[rigid-ion Morse (force field)] anatase-type zirconium dioxide, -2% isotropic strain within the (110) plane: E_strain = 7.604 meV/atom, average of the two in-plane principal stresses (tension taken as positive) = -4.310 GPa
[DFT-PBEsol] Si₃Sn (P3m1), under uniaxial strain of -0.8% in the [112̄0] direction (remark: doubtful: it includes the strain energy of another functional's geometry): E_strain = 1.115 meV/atom
[RPBE] magnesium oxide, +2.4% isotropic strain within the (111) plane: E_strain = 12.00 meV/atom, average of the two in-plane principal stresses (tension taken as positive) = 7.762 GPa
[PBE+D3(BJ)] Ga₃In₃S₂Se₄ (Cm), -2.25% isotropic strain within the (001) plane: E_strain = 5.740 meV/atom, average of the two in-plane principal stresses (tension taken as positive) = -1.607 GPa
[PET-OMat-S (machine-learned potential)] As₂NaSn₂ (R3̄m), -0.5% isotropic strain within the (0001) plane: E_strain = 0.452 meV/atom, average of the two in-plane principal stresses (tension taken as positive) = -0.564 GPa
[DFT-PBE] O₆PbSrTi₂ (Fm3̄m), uniaxial strain ∥ [111]: +1.5%, transverse dimensions constant: E_strain = 2.379 meV/atom, σ_uniaxial (tensile > 0) = 4.442 GPa
[Tersoff (force field)] wurtzite GeSi, under uniaxial strain of -2.4% in the [0001] direction: E_strain = 6.427 meV/atom, σ_uniaxial (tensile > 0) = -4.040 GPa
[GFN1-xTB (tight binding)] AlGaIn₄N₆ (Cm), under uniaxial strain of +2% in the [001] direction: E_strain = 1.484 meV/atom, σ_uniaxial (tensile > 0) = 1.529 GPa
[PBE+D3(BJ)] BrIn₂P (Pmn2₁), under uniaxial strain of -1.5% in the [100] direction: E_strain = 1.201 meV/atom, σ_uniaxial (tensile > 0) = -0.890 GPa
[GFN1-xTB (tight binding)] Mo₃S₄Se₄W (P3m1), under uniaxial strain of -1.5% in the [112̄0] direction (remark: doubtful: it relaxed to a cell whose proportions differ from the given one's by over 8%): E_strain = 1.963 meV/atom, σ_uniaxial (tensile > 0) = -2.294 GPa
[PBE+D3(BJ)] BH₈NaO₇ (P1̄), +2% biaxial strain in (001), no Poisson relaxation: E_strain = 0.750 meV/atom, average of the two in-plane principal stresses (tension taken as positive) = 1.354 GPa
[PET-MAD-S 1.6 (machine-learned potential)] AlGa₃N₃P (P3m1), [112̄0]–[11̄00] shear strain: +1.5%: E_strain = 0.693 meV/atom, σ_shear = 1.137 GPa
[MACE-MPA-0 (machine-learned potential)] In2GaAlO6 (Cm), +4.5% biaxial strain in the (001) plane: E_strain = 21.74 meV/atom, average of the two in-plane principal stresses (tension taken as positive) = 5.872 GPa
[DFT (LDA)] Be₄SSe₃ (P4̄3m), -2% isotropic strain within the (111) plane: E_strain = 8.976 meV/atom, average of the two in-plane principal stresses (tension taken as positive) = -4.752 GPa
[PET-MAD-S 1.6 (machine-learned potential)] Ti7CN6 (R-3m), -3.6% uniaxial strain along [1-100], other dimensions held: E_strain = 18.97 meV/atom, σ_uniaxial (tensile > 0) = -18.11 GPa
[PET-OMat-S (machine-learned potential)] WMo2 (P-3m1), +3.6% biaxial strain in the (0001) plane: E_strain = 53.15 meV/atom, average of the two in-plane principal stresses (tension taken as positive) = 14.56 GPa
[DFT-PBE] Ca4PBiO (I4mm), +1% biaxial strain in the (100) plane: E_strain = 1.546 meV/atom, average of the two in-plane principal stresses (tension taken as positive) = 0.978 GPa
[PET-OMat-S (machine-learned potential)] B3 zinc oxide, -4.5% biaxial strain in (110), no Poisson relaxation: E_strain = 49.18 meV/atom, average of the two in-plane principal stresses (tension taken as positive) = -15.32 GPa
[vdW-DF-C09] indium oxyfluoride (Fddd), [100]–[010] shear strain: +6.75%: E_strain = 12.50 meV/atom, σ_shear = 4.604 GPa
[SevenNet-0 (machine-learned potential)] Ruddlesden-Popper strontium orthostannate (I4/mmm), +1.2% isotropic strain within the (100) plane: E_strain = 3.427 meV/atom, average of the two in-plane principal stresses (tension taken as positive) = 2.916 GPa
[DFT-PBEsol] Ga4PAs2Sb (Pm), -1.5% biaxial strain in the (100) plane, other dimensions held: E_strain = 6.076 meV/atom, average of the two in-plane principal stresses (tension taken as positive) = -2.688 GPa
[DFT-PBE] MoSeTe, two-dimensional structure, in-plane strain: +0.5%, biaxial: E_strain = 0.470 meV/atom, avg. in-plane σ2D (tension > 0) = 0.572 N/m
[DFT-PBE] AsIn₂P (R3m), -1.2% isotropic strain within the (112̄0) plane: E_strain = 2.723 meV/atom, average of the two in-plane principal stresses (tension taken as positive) = -1.310 GPa
[SevenNet-0 (machine-learned potential)] GeN₄SiZn₂ (Pc), +2.25% isotropic strain within the (001) plane: E_strain = 11.07 meV/atom, average of the two in-plane principal stresses (tension taken as positive) = 6.987 GPa